Relaxed structures from a DFT study of the reaction Si-O + HF → Si-F + H-O of one molecule with one Si-O bond in amorphous CaMgSi2O6

They can include metastable forms, forms that only their symmetry keeps from distorting, and reference structures, such as a clean host or a free molecule. Many lattices were held, and may come from another functional. Learned potentials proposed many of the starting structures, and made any amorphous part.

A cell of the film with the gas or its products, at a minimum along the reaction's path (11 Ca, 1 F, 1 H, 11 Mg, 66 O and 22 Si atoms), relaxed in r2SCAN+rVV10:
112
Lattice="10.9165 -0.1221 -0.0619 -0.1246 11.3665 -0.1936 -0.0607 -0.1931 11.0046" pbc="T T T"
O 2.125 9.757 -0.027
Mg 10.435 2.555 0.091
O 8.055 8.487 0.186
Mg 2.404 7.819 0.257
O 9.029 5.903 0.393
Ca 9.716 10.239 0.494
O 9.15 1.156 0.606
O 3.677 0.585 0.884
Si 7.571 1.114 0.921
Ca 2.6 2.758 1.027
O 4.658 3.703 1.028
Si 8.448 7.202 1.102
Si 2.489 10.799 1.146
Ca 5.846 8.557 1.163
O 7.005 2.539 1.429
O 4.099 6.999 1.44
Ca 0.124 5.819 1.566
O 1.194 0.11 1.902
O 10.81 3.438 1.881
O 7.182 -0.046 1.973
O 7.179 6.963 2.036
O 1.659 7.386 1.994
O 9.774 7.658 2.024
Si 5.752 3.323 2.097
O 3.153 10.048 2.422
Si 3.016 6.766 2.649
Ca 5.113 -0.055 2.929
O 6.47 4.529 2.935
O 9.694 10.094 2.862
O 2.134 2.176 3.204
O 2.776 5.275 3.171
O 5.077 2.335 3.266
Si 1.174 0.89 3.389
Si 10.332 2.988 3.361
Si 9.896 8.596 3.351
O 5.822 8.933 3.381
O 10.52 1.338 3.469
O 8.727 3.234 3.606
F 10.583 5.812 3.762
Mg 7.019 7.072 3.921
O 3.368 7.848 3.913
Mg 1.961 9.402 3.944
Ca 8.495 0.333 4.016
Si 7.51 4.181 4.15
Mg 2.211 3.808 4.26
O 0.282 8.402 4.321
O 8.621 8.199 4.354
Si 4.716 8.585 4.484
O 1.588 -0.062 4.606
H 0.248 6.09 4.611
O 0.241 3.661 4.699
O 6.31 0.695 4.779
Si 5.518 2.11 4.871
O 7.933 5.539 4.876
O 6.599 3.286 5.158
O 5.439 7.309 5.303
O 4.511 9.888 5.404
O 4.261 1.984 5.839
O 8.061 10.341 5.808
O 0.947 6.505 5.916
Si 8.604 8.825 5.883
O 1.963 9.122 5.967
O 2.48 4.225 6.133
Mg 6.145 10.811 6.071
O 8.921 1.872 6.217
Si 0.686 8.213 6.182
O 10.144 8.921 6.415
Mg 10.589 3.186 6.456
Ca 2.765 11.085 6.462
Si 2.082 5.631 6.801
Mg 8.23 5.901 6.822
Si 5.034 6.793 6.805
O 7.758 7.816 6.761
O 3.457 6.49 6.899
O 6.058 5.541 7.064
Mg 3.494 2.982 7.329
Ca 9.945 0.004 7.411
Si 8.18 2.659 7.423
O 8.965 4.106 7.5
O 0.538 2.149 7.726
O 6.605 3.009 7.674
O 0.844 7.914 7.922
O 5.329 7.95 7.903
O 6.226 0.117 8.063
O 1.392 5.121 8.196
O 0.915 11.165 8.226
Si 5.969 4.38 8.286
O 3.014 1.469 8.492
O 3.384 9.756 8.48
O 4.428 4.138 8.607
O 9.345 6.627 8.564
O 8.454 1.644 8.711
Si 1.406 1.346 8.833
O 8.382 10.491 8.91
Ca 7.503 8.426 9.015
Si 7.468 0.343 9.068
Si 10.668 7.422 9.052
Si 4.323 8.578 9.087
Mg 1.466 9.563 9.082
O 6.819 5.017 9.486
Mg 8.816 4.986 9.622
Ca 4.535 0.155 9.785
Si 1.001 4.987 9.775
O 3.557 7.336 9.763
O 10.519 8.821 9.797
O 10.553 4.034 9.979
O 5.409 9.27 10.081
O 0.649 6.591 10.185
O 1.078 1.688 10.382
O 6.719 0.669 10.492
Ca 4.37 5.265 10.682
O 2.147 4.601 10.822

A cell of the film after the reaction (11 Ca, 1 F, 1 H, 11 Mg, 66 O and 22 Si atoms), relaxed in r2SCAN+rVV10:
112
Lattice="10.9165 -0.1221 -0.0619 -0.1246 11.3665 -0.1936 -0.0607 -0.1931 11.0046" pbc="T T T"
Mg 10.484 2.498 0.033
O 1.977 9.767 0.094
O 8.033 8.618 0.231
O 8.98 6.041 0.29
Mg 2.405 7.825 0.373
O 9.19 1.125 0.586
Ca 9.799 10.241 0.564
O 3.661 0.575 0.892
Si 7.61 1.155 0.914
O 4.666 3.732 0.997
Ca 2.557 2.792 1.09
Si 8.447 7.301 1.092
O 7.076 2.654 1.229
Ca 5.832 8.585 1.185
Si 2.433 10.853 1.209
Ca 0.062 5.791 1.383
O 4.128 7.027 1.465
O 0.072 3.447 1.827
O 1.193 0.26 1.983
Si 5.84 3.382 1.99
O 7.197 7.031 2.043
O 9.798 7.734 1.996
O 7.194 0.133 2.084
O 1.69 7.133 2.056
O 3.098 10.088 2.475
Si 3.11 6.695 2.72
O 6.559 4.571 2.86
O 9.734 10.162 2.937
Ca 5.108 -0.028 2.969
F 9.901 5.043 3.077
O 5.227 2.369 3.176
Si 10.297 3.262 3.244
O 2.284 2.216 3.307
O 3.161 5.236 3.358
Si 9.892 8.633 3.361
O 5.792 9.012 3.392
Si 1.212 1.023 3.495
O 10.638 1.608 3.647
O 8.67 3.073 3.573
Mg 7.031 7.06 3.926
O 3.362 7.885 3.915
Mg 1.924 9.423 3.982
Ca 8.561 0.524 4.068
Si 7.582 4.203 4.085
O 8.6 8.223 4.334
O 0.268 8.336 4.3
Mg 2.942 3.646 4.402
Si 4.707 8.611 4.496
O 1.58 -0.009 4.676
O 0.141 3.94 4.739
Si 5.572 2.232 4.811
H 0.255 4.913 4.752
O 6.22 0.762 4.887
O 7.994 5.544 4.857
O 6.669 3.361 5.13
O 5.436 7.32 5.29
O 4.502 9.882 5.464
O 4.201 2.441 5.604
O 8.06 10.369 5.786
Si 8.581 8.844 5.865
O 0.887 6.472 5.965
O 1.93 9.066 5.962
Mg 6.151 10.802 6.092
O 8.927 1.876 6.236
O 2.31 4.174 6.167
Si 0.649 8.154 6.173
O 10.125 8.905 6.39
Mg 10.597 3.174 6.505
Ca 2.72 10.967 6.535
O 7.722 7.841 6.745
Si 2.027 5.621 6.8
Mg 8.23 5.918 6.808
O 3.445 6.418 6.845
Si 5.012 6.779 6.782
O 6.051 5.539 7.037
Mg 3.445 3.016 7.335
Ca 9.952 -0.023 7.394
Si 8.161 2.658 7.429
O 8.952 4.101 7.518
O 6.576 3.002 7.634
O 0.521 2.108 7.737
O 0.816 7.928 7.939
O 5.265 7.915 7.912
O 6.183 0.137 8.076
O 1.395 5.122 8.226
O 0.914 11.127 8.242
Si 5.952 4.377 8.258
O 3.026 1.427 8.397
O 9.325 6.619 8.524
O 3.338 9.748 8.545
O 4.41 4.146 8.589
O 8.413 1.657 8.731
Si 1.429 1.309 8.811
O 8.365 10.479 8.805
Si 10.636 7.413 9.047
Ca 7.51 8.423 9.033
Si 7.454 0.328 9.058
Si 4.286 8.556 9.11
Mg 1.42 9.536 9.157
O 6.8 5.005 9.461
Mg 8.793 4.981 9.591
Ca 4.534 0.15 9.811
Si 0.998 4.994 9.784
O 3.484 7.351 9.807
O 10.45 8.803 9.803
O 10.542 4.045 10.001
O 5.391 9.24 10.084
O 0.62 6.594 10.189
O 1.153 1.675 10.357
O 6.746 0.57 10.519
Ca 4.347 5.287 10.662
O 2.136 4.607 10.836

A cell of the film with the gas or its products, at a minimum along the reaction's path (11 Ca, 1 F, 1 H, 11 Mg, 66 O and 22 Si atoms), relaxed in r2SCAN+rVV10:
112
Lattice="11.6196 -0.3585 -0.2594 -0.3562 11.3331 -0.1725 -0.2551 -0.1723 10.9692" pbc="T T T"
O 8.667 7.318 -0.227
Si 3.201 5.14 -0.095
Mg 4.038 7.85 -0.104
O 10.853 8.986 -0.133
O 11.106 6.438 0.053
Si 7.53 10.498 0.071
Ca 4.3 0.254 0.316
O 2.346 6.416 0.331
Si 10.142 7.691 0.489
O 2.755 9.329 0.52
O 6.107 11.062 0.516
Ca 10.799 -0.304 0.725
Si 1.652 2.631 0.758
O 4.431 5.022 0.957
O 8.916 4.749 1.343
O 8.401 9.957 1.304
O 2.54 1.46 1.355
Mg 0.853 6.344 1.608
O 8.02 2.233 1.667
O 0.998 3.749 1.773
O 9.86 7.61 2.091
O 4.184 8.006 2.062
Si 2.721 8.866 2.089
Mg 6.916 0.747 2.338
Si 8.061 3.756 2.285
O 6.464 4.152 2.251
Si 4.976 4.628 2.416
O 5.036 1.04 2.589
O 1.521 7.896 2.574
Mg 8.265 8.619 2.632
O 6.718 7.617 2.839
Mg 9.548 5.805 2.945
Mg 2.217 0.434 2.985
O 0.274 0.498 2.951
O 4.036 3.494 3.069
O 2.812 10.11 3.109
Si 0.347 4.024 3.249
O -0.134 5.569 3.194
Si 5.215 7.434 3.214
O 10.934 2.503 3.364
O 4.846 5.856 3.487
Si 4.543 2.082 3.709
O 6.728 10.936 3.745
O 8.59 4.163 3.769
Si 11.155 0.953 3.888
O 9.629 0.426 4.027
O 1.549 3.961 4.344
O 3.25 1.344 4.398
O 8.69 9.326 4.465
Ca 0.498 7.683 4.585
O 4.706 8.208 4.583
Ca 4.479 10.686 4.591
Si 8.105 10.901 4.573
O 9.756 6.863 4.746
O 5.663 2.371 4.835
O 0.428 1.241 5.494
Si 9.497 8.28 5.475
Mg 2.194 2.048 5.833
Ca 5.528 4.537 5.834
Si 1.514 4.778 5.766
O 1.796 6.345 5.79
Ca 9.03 4.68 5.915
O 10.95 8.896 5.867
O 7.183 6.099 6.017
O 8.187 0.114 6.214
Si 4.581 7.888 6.194
Mg 6.736 1.482 6.269
O 0.002 4.518 6.386
O 2.608 3.902 6.592
O 3.358 8.913 6.591
O 4.392 6.393 6.702
O 7.471 3.285 6.824
O 8.556 8.264 6.82
O 5.996 8.447 6.808
O 5.2 0.377 6.876
Si 7.207 7.347 6.983
H 11.081 8.138 7.058
Ca 0.525 -0.12 7.384
O 2.692 0.971 7.444
Mg 2.783 6.154 7.83
F 10.899 7.477 7.826
O 5.302 3.735 8.003
O 9.987 4.777 8.017
Si 4.157 0.496 8.108
Si -0.12 4.711 8.052
Si 2.8 9.169 8.146
O 1.265 9.557 8.227
Ca 8.413 -0.34 8.346
Si 6.801 3.121 8.314
O 10.578 0.46 8.491
O 7.128 6.81 8.54
Ca 3.095 3.077 8.62
O 0.226 3.178 8.638
O 1.041 5.68 8.586
O 7.12 1.576 8.697
O 3.736 10.36 8.731
O 3.044 7.807 8.984
Si 10.89 1.828 9.288
O 4.311 1.428 9.427
O 3.655 5.193 9.448
Mg 5.619 5.264 9.392
O 7.167 3.981 9.671
Ca 0.692 7.859 9.842
O 7.097 9.218 9.795
O 9.695 2.626 9.97
Si 7.049 7.597 9.99
Ca 9.219 4.85 10.134
O 5.655 7.026 10.542
O 8.585 0.122 10.559
Mg 7.947 2.013 10.578
O 0.25 1.713 10.835
O 2.238 3.49 10.76

A cell of the film with the gas or its products, at a minimum along the reaction's path (11 Ca, 1 F, 1 H, 11 Mg, 66 O and 22 Si atoms), relaxed in r2SCAN+rVV10:
112
Lattice="11.6196 -0.3585 -0.2594 -0.3562 11.3331 -0.1725 -0.2551 -0.1723 10.9692" pbc="T T T"
O 8.663 7.358 -0.178
Si 3.179 5.143 -0.099
Mg 4.041 7.849 -0.11
O 10.879 9.023 -0.051
O 11.095 6.45 0.112
Si 7.528 10.535 0.06
Ca 4.287 0.252 0.314
O 2.324 6.421 0.32
Si 10.149 7.721 0.531
O 2.772 9.334 0.521
O 6.465 -0.213 0.663
Si 1.626 2.634 0.741
Ca 10.781 -0.28 0.787
O 4.379 5.022 0.983
O 2.516 1.456 1.322
O 8.377 9.999 1.309
O 8.892 4.787 1.363
Mg 0.861 6.372 1.641
O 8.02 2.261 1.652
O 0.985 3.734 1.778
O 9.848 7.644 2.128
O 4.187 8.005 2.068
Si 2.732 8.878 2.093
O 6.432 4.147 2.237
Mg 6.904 0.778 2.332
Si 8.033 3.779 2.282
Si 4.948 4.631 2.43
O 5.023 1.072 2.596
O 1.536 7.917 2.596
Mg 8.234 8.638 2.618
O 6.718 7.583 2.788
O 0.293 0.531 2.979
Mg 2.231 0.455 2.985
Mg 9.553 5.843 2.962
O 4.022 3.506 3.114
O 2.835 10.131 3.102
O -0.15 5.564 3.191
Si 5.226 7.432 3.211
Si 0.327 4.022 3.25
O 10.907 2.512 3.386
O 4.851 5.858 3.507
Si 4.541 2.093 3.741
O 6.708 10.962 3.728
O 8.548 4.191 3.768
Si 11.148 0.96 3.917
O 9.629 0.4 4.026
O 1.533 3.967 4.343
O 3.249 1.349 4.424
O 8.591 9.297 4.456
Ca 0.533 7.785 4.643
O 4.757 8.211 4.591
Ca 4.491 10.688 4.599
Si 8.083 10.889 4.563
O 9.798 6.868 4.793
O 5.669 2.379 4.861
Si 9.563 8.341 5.443
O 0.403 1.28 5.532
O 10.976 9.068 5.585
Ca 5.604 4.576 5.791
Ca 9.05 4.715 5.845
Si 1.512 4.789 5.755
O 1.825 6.347 5.798
Mg 2.177 2.034 5.865
O 7.247 6.149 6.022
O 8.168 0.116 6.203
Si 4.638 7.897 6.206
Mg 6.735 1.487 6.308
O -0.019 4.562 6.384
O 2.558 3.896 6.62
O 3.396 8.904 6.593
O 4.45 6.4 6.721
O 7.53 3.328 6.816
O 8.631 8.336 6.811
O 6.048 8.475 6.816
O 5.193 0.36 6.887
Si 7.292 7.407 6.979
Ca 0.126 11.121 7.171
O 2.681 0.966 7.465
Mg 2.807 6.164 7.809
O 5.329 3.764 7.956
Si -0.066 4.746 8.039
O 10.055 4.989 8.021
Si 4.145 0.48 8.113
Si 2.787 9.138 8.134
H 10.207 6.175 8.168
O 1.233 9.454 8.175
Ca 8.43 -0.362 8.323
Si 6.828 3.162 8.292
F 10.401 7.264 8.422
O 10.568 0.488 8.453
O 7.209 6.853 8.535
Ca 3.165 3.077 8.617
O 0.161 3.237 8.64
O 1.05 5.744 8.571
O 7.127 1.608 8.656
O 3.674 10.356 8.743
O 3.068 7.794 8.983
Si 10.85 1.842 9.272
Mg 5.62 5.319 9.322
O 4.343 1.417 9.423
O 3.659 5.186 9.452
O 7.168 4.028 9.649
O 7.098 9.245 9.795
O 9.65 2.673 9.912
Ca 0.658 7.901 9.854
Si 7.072 7.624 9.989
Ca 9.196 4.879 10.218
O 8.596 0.145 10.54
O 5.663 7.04 10.497
Mg 7.921 2.015 10.555
O 2.208 3.494 10.734
O 0.198 1.742 10.828

A cell of the film with the gas or its products, at a minimum along the reaction's path (11 Ca, 1 F, 1 H, 11 Mg, 66 O and 22 Si atoms), relaxed in r2SCAN+rVV10:
112
Lattice="11.6196 -0.3585 -0.2594 -0.3562 11.3331 -0.1725 -0.2551 -0.1723 10.9692" pbc="T T T"
O 10.676 8.958 -0.329
Si 3.209 5.101 -0.078
O 11.046 6.452 -0.051
O 8.549 7.248 -0.117
Si 7.564 10.468 0.167
O 2.362 6.382 0.331
Ca 4.352 0.229 0.378
Si 10.072 7.685 0.445
O 2.913 9.428 0.561
Ca 10.471 10.974 0.567
O 6.162 11.082 0.607
Si 1.686 2.594 0.769
O 4.434 4.944 0.968
O 2.585 1.434 1.373
O 8.973 4.716 1.411
O 8.452 9.932 1.391
Mg 0.825 6.448 1.509
O 8.077 2.202 1.748
O 1.056 3.714 1.783
O 9.95 7.622 2.069
O 4.214 7.983 2.112
Si 2.803 8.897 2.099
O 6.499 4.112 2.22
Si 8.095 3.733 2.343
Si 5.019 4.603 2.426
Mg 6.998 0.709 2.452
O 1.536 7.963 2.484
O 5.109 1.013 2.684
O 6.799 7.626 2.815
Mg 8.383 8.626 2.798
Mg 2.248 0.432 3.028
O 0.296 0.513 2.968
Mg 9.557 5.824 2.973
O 4.1 3.487 3.139
O -0.101 5.592 3.128
Si 0.358 4.038 3.217
Si 5.3 7.429 3.21
O 2.851 10.108 3.167
O 10.918 2.528 3.314
O 4.948 5.843 3.485
Si 4.598 2.071 3.778
O 8.566 4.197 3.834
O 6.81 10.857 3.835
Si 11.157 0.991 3.881
O 9.659 0.419 4.089
O 3.277 1.356 4.431
O 1.513 3.971 4.373
Ca 0.484 7.693 4.431
O 4.822 8.182 4.606
O 8.806 9.294 4.646
Ca 4.548 10.651 4.606
O 9.794 6.91 4.734
Si 8.187 10.842 4.684
O 5.7 2.357 4.923
O 0.443 1.363 5.483
Si 9.665 8.192 5.739
O 11.077 9.139 5.667
Mg 2.214 2.156 5.794
Ca 5.647 4.564 5.824
Si 1.421 4.811 5.782
O 1.689 6.377 5.78
Ca 9.06 4.756 5.962
O 7.244 6.204 6.071
Si 4.588 7.863 6.199
O 8.24 0.133 6.295
Mg 6.764 1.456 6.366
O -0.088 4.491 6.395
O 3.324 8.869 6.514
O 2.52 3.983 6.658
O 4.379 6.365 6.695
H 0.103 9.228 6.665
O 5.195 0.306 6.915
O 7.51 3.319 6.874
O 8.516 8.43 6.949
O 5.939 8.462 6.916
F 10.581 7.273 7.05
Si 7.214 7.434 7.063
Ca 0.505 0.169 7.394
O 2.684 1.052 7.419
Mg 2.751 6.069 7.796
O 1.055 9.461 7.872
O 5.313 3.73 7.996
Si 2.622 9.115 7.999
Si 4.103 0.458 8.097
Si -0.175 4.628 8.066
O 9.967 4.756 8.11
Ca 8.031 10.897 8.228
Si 6.813 3.124 8.348
O 10.536 0.418 8.577
O 0.164 3.1 8.64
Ca 3.167 3.06 8.623
O 0.977 5.63 8.554
O 7.123 6.823 8.597
O 7.129 1.572 8.712
O 3.453 10.33 8.67
O 2.777 7.783 8.893
Ca 0.197 7.684 9.297
O 4.322 1.351 9.428
Si 10.852 1.79 9.362
O 3.634 5.183 9.448
Mg 5.594 5.271 9.377
O 7.121 3.972 9.723
O 7.068 9.196 9.895
O 9.675 2.596 10.055
Si 6.968 7.579 10.061
Ca 9.157 4.796 10.207
O 5.528 7.032 10.508
O 8.606 0.078 10.61
Mg 7.925 1.944 10.639
O 2.247 3.448 10.738
Mg 3.605 7.665 10.747
O 0.261 1.679 10.868

A cell of the film after the reaction (11 Ca, 1 F, 1 H, 11 Mg, 66 O and 22 Si atoms), relaxed in r2SCAN+rVV10:
112
Lattice="11.6196 -0.3585 -0.2594 -0.3562 11.3331 -0.1725 -0.2551 -0.1723 10.9692" pbc="T T T"
O 10.665 8.985 -0.346
O 8.554 7.266 -0.156
Si 3.211 5.094 -0.052
O 11.055 6.481 -0.057
Mg 3.877 7.833 -0.134
Si 7.565 10.49 0.149
Ca 4.337 0.215 0.368
O 2.365 6.364 0.387
Si 10.066 7.705 0.423
O 2.873 9.425 0.612
O 6.162 11.109 0.577
Ca 10.831 -0.347 0.75
Si 1.662 2.571 0.762
O 4.458 4.951 0.975
O 2.544 1.393 1.355
O 8.947 4.739 1.383
O 8.435 9.946 1.382
Mg 0.808 6.485 1.536
O 8.078 2.218 1.731
O 1.003 3.648 1.794
O 9.915 7.639 2.042
O 4.173 7.966 2.134
Si 2.767 8.895 2.149
Si 8.094 3.749 2.33
O 6.491 4.106 2.276
Mg 6.957 0.746 2.418
Si 5.006 4.597 2.442
O 1.506 7.968 2.567
O 5.069 1.024 2.66
Mg 8.323 8.6 2.743
O 6.744 7.61 2.809
Mg 9.586 5.832 2.944
Mg 2.252 0.425 3.03
O 0.293 0.491 3.008
O 4.066 3.478 3.122
O -0.098 5.573 3.13
Si 0.353 4.019 3.234
Si 5.255 7.413 3.236
O 2.838 10.102 3.218
O 10.911 2.516 3.381
O 4.912 5.827 3.515
Si 4.576 2.072 3.772
O 8.605 4.196 3.809
O 6.768 10.911 3.803
Si 11.165 0.982 3.922
O 9.694 0.329 4.13
O 3.274 1.342 4.445
O 1.528 3.954 4.364
Ca 0.578 7.653 4.598
O 4.778 8.169 4.629
O 8.657 9.245 4.619
H 10.763 9.882 4.595
Ca 4.531 10.657 4.638
O 9.807 6.9 4.691
Si 8.123 10.827 4.668
O 5.691 2.368 4.903
O 11.005 9.296 5.333
O 0.447 1.294 5.526
Si 9.678 8.207 5.652
Ca 5.636 4.571 5.829
Si 1.485 4.754 5.791
O 1.829 6.307 5.816
Mg 2.223 2.057 5.861
Ca 9.063 4.736 5.928
O 7.265 6.19 6.048
Si 4.623 7.88 6.24
O 8.193 0.115 6.28
Mg 6.751 1.476 6.348
O -0.048 4.521 6.391
O 3.364 8.876 6.597
O 2.548 3.883 6.655
O 4.452 6.387 6.775
F 10.829 7.513 6.811
O 5.208 0.331 6.928
O 7.515 3.32 6.867
O 8.614 8.362 6.943
O 6.018 8.494 6.858
Si 7.259 7.428 7.033
Ca 0.546 -0.016 7.426
O 2.696 0.978 7.477
Mg 2.788 6.11 7.831
O 5.31 3.729 7.986
Si 4.146 0.452 8.141
Si -0.153 4.705 8.057
O 10.001 4.903 8.069
Si 2.703 9.127 8.114
O 1.155 9.502 8.066
Si 6.812 3.138 8.343
Ca 8.394 -0.389 8.396
O 10.548 0.462 8.501
O 1.003 5.7 8.541
Ca 3.162 3.047 8.648
O 7.119 6.845 8.571
O 7.134 1.589 8.721
O 0.163 3.188 8.657
O 3.606 10.322 8.745
O 2.882 7.775 8.968
Si 10.855 1.819 9.316
Mg 5.583 5.296 9.348
Ca 0.193 7.752 9.265
O 4.345 1.375 9.455
O 3.627 5.162 9.468
O 7.125 4.009 9.699
O 7.074 9.218 9.875
O 9.665 2.62 10.002
Si 6.968 7.599 10.034
Ca 9.166 4.823 10.18
O 5.54 7.045 10.506
O 8.626 0.095 10.606
Mg 7.935 1.963 10.629
O 0.244 1.68 10.83
O 2.248 3.441 10.772

A cell of the film after the reaction (11 Ca, 1 F, 1 H, 11 Mg, 66 O and 22 Si atoms), relaxed in r2SCAN+rVV10:
112
Lattice="10.9165 -0.1221 -0.0619 -0.1246 11.3665 -0.1936 -0.0607 -0.1931 11.0046" pbc="T T T"
O 2.215 4.824 -0.093
Mg 10.346 2.553 0.1
O 7.892 8.295 0.058
O 2.132 9.684 0.14
Mg 2.435 7.734 0.327
Ca 9.273 10.265 0.334
O 8.876 5.735 0.475
O 8.979 1.274 0.683
Si 7.398 1.04 0.837
O 3.65 0.579 0.884
Ca 2.524 2.732 1.044
O 4.603 3.63 1.023
Si 8.29 7.092 1.066
Ca 5.848 8.688 1.191
Si 2.491 10.801 1.248
O 6.917 10.973 1.304
O 4.069 7.049 1.438
Ca -0.014 5.745 1.45
O 6.633 2.09 1.791
O 10.785 3.431 1.854
O 9.649 7.629 1.907
O 1.25 0.174 2.031
O 7.075 6.98 2.084
O 1.649 7.154 2.11
Si 5.572 3.266 2.205
O 3.225 10.139 2.537
O 9.435 10.222 2.644
Si 3.136 6.727 2.736
Ca 5.168 0.105 2.779
O 6.472 4.457 2.833
H 0.955 7.899 2.883
Si 9.815 8.754 3.084
O 2.102 2.303 3.27
O 3.11 5.258 3.312
O 4.803 2.473 3.449
Si 10.32 3.053 3.36
Si 1.221 0.978 3.491
O 8.696 3.222 3.543
O 5.892 8.979 3.486
O 10.57 1.428 3.598
O 0.44 8.618 3.576
O 3.4 7.899 3.918
Mg 7.093 7.202 3.975
Ca 8.523 0.519 4.055
Si 7.484 4.193 4.088
Mg 2.061 9.562 4.118
Mg 2.203 3.932 4.304
O 8.769 8.302 4.284
Si 4.751 8.595 4.538
O 0.177 3.984 4.583
O 1.625 0.065 4.742
O 6.305 0.744 4.668
O 7.943 5.561 4.77
Si 5.481 2.133 4.933
O 6.579 3.319 5.125
O 5.466 7.29 5.329
O 4.457 9.861 5.485
O 8.101 10.446 5.731
Si 8.719 8.943 5.818
O 4.372 1.876 6.034
O 1.449 6.585 6.023
O 1.765 9.073 5.986
Mg 6.139 10.842 5.981
O 9.057 1.977 6.105
F 10.155 6.83 6.079
O 2.363 4.055 6.247
O 10.248 9.16 6.33
Mg 10.836 3.358 6.44
Si 0.629 8.029 6.452
Ca 2.709 10.986 6.613
Mg 8.486 6.025 6.706
O 7.799 7.947 6.661
Si 5.206 6.749 6.849
Si 2.266 5.542 6.896
O 3.753 6.14 7.03
O 6.325 5.604 7.187
Ca 10.027 0.072 7.299
Si 8.349 2.721 7.35
Mg 3.522 2.894 7.419
O 9.121 4.167 7.496
O 6.773 3.031 7.62
O 0.563 2.157 7.736
O 5.305 7.979 7.905
O 6.264 0.082 8.001
O 0.727 7.937 8.121
Si 6.089 4.338 8.304
O 1.495 5.147 8.299
O 0.861 11.167 8.333
O 3.277 9.708 8.539
O 2.987 1.433 8.605
O 8.572 1.607 8.58
O 4.545 4.055 8.587
O 9.241 6.703 8.734
Si 1.368 1.352 8.894
Ca 7.411 8.464 8.91
Si 7.475 0.42 9.004
Si 4.268 8.548 9.104
O 8.321 10.536 9.086
Si 10.569 7.446 9.253
Mg 1.383 9.598 9.276
O 6.823 4.865 9.622
Mg 8.792 4.974 9.626
Ca 4.541 0.124 9.797
Si 1.028 4.998 9.838
O 3.537 7.282 9.772
O 10.56 4.068 10.037
O 10.487 8.839 10.007
O 5.334 9.293 10.074
O 6.664 0.972 10.34
O 0.6 6.582 10.312
O 0.999 1.717 10.425
Ca 4.445 5.216 10.683

A cell of the film with the gas or its products, at a minimum along the reaction's path (11 Ca, 1 F, 1 H, 11 Mg, 66 O and 22 Si atoms), relaxed in r2SCAN+rVV10:
112
Lattice="10.9165 -0.1221 -0.0619 -0.1246 11.3665 -0.1936 -0.0607 -0.1931 11.0046" pbc="T T T"
O 2.296 9.826 -0.099
Mg 10.471 2.622 0.006
Mg 2.447 7.88 0.186
O 8.126 8.375 0.208
O 9.062 5.79 0.388
Ca 9.585 10.275 0.383
O 9.184 1.266 0.546
O 3.81 0.639 0.875
Si 7.624 1.197 0.933
Ca 2.657 2.784 0.947
O 4.654 3.774 1.092
Si 8.44 7.057 1.116
Ca 5.866 8.493 1.097
Si 2.599 10.862 1.092
O 6.997 2.602 1.413
O 4.056 7.028 1.385
Ca 0.251 5.845 1.503
O 1.297 0.252 1.728
O 10.762 3.516 1.81
O 7.337 0.006 1.98
O 7.107 6.857 1.98
O 1.655 7.624 1.971
Si 5.75 3.335 2.135
O 9.694 7.353 2.195
O 3.169 10.128 2.417
Si 2.967 6.857 2.585
O 9.798 9.947 2.683
Ca 5.252 -0.091 2.89
O 6.438 4.527 3.021
O 2.534 5.377 3
Si 1.206 1.017 3.177
O 2.158 2.299 3.163
O 10.558 1.383 3.324
O 5.123 2.291 3.284
Si 10.266 3.02 3.26
Si 9.879 8.502 3.337
O 5.792 8.985 3.278
O 8.662 3.136 3.547
Mg 1.912 9.275 3.783
Mg 7.073 6.964 3.884
O 3.396 7.839 3.889
Ca 8.651 0.217 4.143
Mg 2.08 3.967 4.194
Si 7.517 4.115 4.18
O 0.243 8.273 4.312
O 8.552 8.264 4.332
O 1.594 -0.044 4.378
Si 4.759 8.589 4.43
O 0.116 3.812 4.58
O 6.39 0.648 4.784
O 8.06 5.466 4.845
H 0.592 11.211 4.753
Si 5.564 2.043 4.887
O 6.606 3.252 5.208
O 5.514 7.302 5.21
F 10.342 11.108 5.245
O 4.556 9.839 5.415
O 4.318 1.874 5.868
Si 8.576 8.745 5.918
O 1.865 9.222 5.852
O 1.039 6.521 5.979
O 7.989 10.235 5.978
O 2.522 4.236 6.056
Mg 6.143 10.801 6.115
O 8.92 1.905 6.223
Si 0.7 8.169 6.163
Mg 10.581 3.164 6.37
O 10.104 8.702 6.458
Ca 2.867 11.038 6.496
Si 5.137 6.793 6.734
O 7.74 7.685 6.748
Si 2.172 5.647 6.77
Mg 8.337 5.849 6.799
O 3.564 6.486 6.819
O 6.111 5.504 6.987
Mg 3.526 2.989 7.281
Ca 9.928 -0.034 7.501
Si 8.211 2.65 7.461
O 9.004 4.096 7.546
O 0.649 2.22 7.646
O 6.648 3.008 7.74
O 5.396 7.949 7.845
O 0.945 7.989 7.942
O 6.259 0.112 8.105
O 1.583 5.137 8.209
Si 6.005 4.411 8.263
O 1.092 -0.156 8.396
O 3.453 9.752 8.41
O 3.084 1.479 8.474
O 4.464 4.157 8.58
O 9.438 6.656 8.571
O 8.497 1.597 8.719
Si 1.466 1.398 8.774
Si 10.756 7.47 9.044
Ca 7.547 8.346 9.005
Si 4.387 8.571 9.026
Si 7.484 0.327 9.13
Mg 1.526 9.618 9.058
O 8.373 10.456 9.07
O 6.851 5.113 9.437
Mg 8.876 5.004 9.575
Si 1.088 5.018 9.743
O 3.62 7.338 9.716
Ca 4.576 0.155 9.767
O 10.609 8.855 9.826
O 10.63 4.079 9.906
O 5.471 9.251 10.035
O 0.73 6.622 10.178
O 1.126 1.764 10.315
O 6.726 0.711 10.531
Ca 4.404 5.277 10.654
O 2.184 4.638 10.848
